First-principles data

Crystal, System, Functional, Remark, Result
gas-phase dissociation HfCp(OH)3 → HfCp(OH)2 + OH, -, r2SCAN-D4//ωB97X-D3(BJ), not checked against measurements, bond dissociation energy at 0 K 5.24 eV
hydroxylated α-Al2O3 (0001) facet with bridge-bonded OH at a surface concentration of 15.3/nm², "surface Al atom (bonded to 5 O; 1.4 Å below the adsorbate-free surface's top heavy atom) beside the adsorbed product of the step O-MoF5* + H2O → O-MoF4(OH)* + HF (earlier: MoF6 binds at O-H and loses F as HF), surface coverage 0.73 nm⁻²", r2SCAN ΔSCF on r2SCAN+rVV10 geometries, "its lab check passed, but had no case like this; its calibration, in a metal, may not carry over; the product may have lower forms", "core-level Al 2p3/2 binding energy (from the vacuum level of the adsorbate-free surface, calibrated to one measured line) 78.05 eV"
Rh(C2H5)(PF3)2/Rh(111), -, rev-vdW-DF2, "this method missed its lab check; some starts fell apart, so it may be short-lived", "formation energy (against Rh(s), CH4(g), HF(g), PH3(g) and H2(g)) -3.88 eV"
diffusion of the interstitial C along the Σ3 (111)[1-10] symmetric tilt grain boundary in CsCl-type NiAl, -, PBEsol, not checked against measurements, "migration barrier (along [1-10]) 0.85 eV; migration barrier (along [11-2]) 0.85 eV; migration barrier in the easiest direction minus the bulk's 0.43 eV; migration barrier in the easiest direction minus the bulk's, plus the segregation energy -0.78 eV"
underdense amorphous InGaZnO4 of density 5.53 g/cm³, "O atom (of a hydroxyl; neighbours Ga at 1.92 Å (which has 5 O), Zn at 2.09 Å (4 O), Zn at 2.13 Å (4 O); H at 0.979 Å; 0.98 Å from the defect) at interstitial H (charge +1; as a hydroxyl; nearest metals Zn at 2.4 Å, Zn at 2.4 Å, Zn at 2.4 Å, Ga at 2.4 Å and In at 2.7 Å)", r²SCAN, such values missed their lab check; a learned potential made the glass, quadrupole coupling C_Q of ¹⁷O -6.23 MHz; field-gradient asymmetry η 0.57
non-crystalline In–Ga–Zn oxide with [In]:[Ga]:[Zn] = 2:1:2, "In atom (neighbours O at 2.01, 2.07, 2.08 and 2.09 Å; nearest metal Zn at 3.07 Å; 2.09 Å from the defect) at an O vacancy (charge +1; the missing O was bonded to 2 In and 1 Zn; nearest metals In at 2.0 Å, In at 2.1 Å, Zn at 2.3 Å, Zn at 2.9 Å and Ga at 3.6 Å)", LAK on r2SCAN geometries, not checked against measurements; a learned potential made the glass; it may ionize in a larger cell; the isotropic part lacks core polarization; this form is never the stable one in HSE06, isotropic ¹¹⁵In hyperfine coupling 645 MHz; principal ¹¹⁵In hyperfine value (smallest in size) 613 MHz; principal ¹¹⁵In hyperfine value (middle in size) 618 MHz; principal ¹¹⁵In hyperfine value (largest in size) 704 MHz
"thermal ALD of TiSi2 on Si-terminated C49-TiSi2(021) (axes a < c < b) from Ti(N(CH3)2)4, then SiH2Cl2", "doses: 10 Pa for 2 s then 100 Pa for 10 s, with 5 s purges", a mean-field microkinetic model on RPBE//rev-vdW-DF2 (worse than guessing on published processes), "this model missed its lab check; the model has no sink for the precursor's carbon, so any that stays limits growth; no growth of TiSi2; that may be false, as this functional puts deposition too far uphill", net Si growth per cycle (100 °C) 0.00 atoms/nm²; net Ti growth per cycle (100 °C) 0.00 atoms/nm²; net Si growth per cycle (200 °C) 0.00 atoms/nm²; net Ti growth per cycle (200 °C) 0.00 atoms/nm²; net Si growth per cycle (300 °C) 0.00 atoms/nm²; net Ti growth per cycle (300 °C) 0.00 atoms/nm²
Si (silicon), "Zn_Si–V_Si, μ_tot(q = 0) = 0 μB, μ_tot(q = -1) = 1 μB", DD-r2SCAN, "it has rearranged away from the named sites; such barriers missed their lab check, and real ones can be far lower", Marcus capture barrier (electron capture at charge 0) 1.15 eV